DFT results

crystal  symmetry  system  method  remark  calculated band gap [eV]
trigonal Al3InP4  P3m1  under +2.25% shear between [0001] and [1-100]  HISS  -  2.44
orthorhombic TaSi3CGe3  Pmm2  -  GFN1-xTB (tight binding)  -  0.00
tetragonal Rb3CsN6I2  P4  -  HSE06  -  5.10
hexagonal ZnAgZr  P-6m2  -  HSE06  -  0.00
monoclinic Zn2CaK2Te4  C2/m  in the unit cell of K2CaCd2Te4  HSE06  -  2.09
rhombohedral Ge2Sn3  R3m  +1.5% (0001) biaxial strain  r2SCAN+rVV10  -  0.00
Fr4Na4Te3Se  I4mm  -  HISS  -  2.72
rhombohedral Mn3BeSe4  R3m  -  HSE06  not the ground state  1.79
hexagonal AsSeCl  P63mc  -  r2SCAN+D3(BJ)  -  1.32
HfZr4Cu  P4/mmm  on the lattice of HfZr4Ag  HSE06  -  0.00
rhombohedral AlZnScO4  R3m  uniaxial [0001] strain of -3.6%, laterally clamped  PBE0  -  6.06
hexagonal TaLuN2  P63/mmc  -  HISS  doubtful  0.27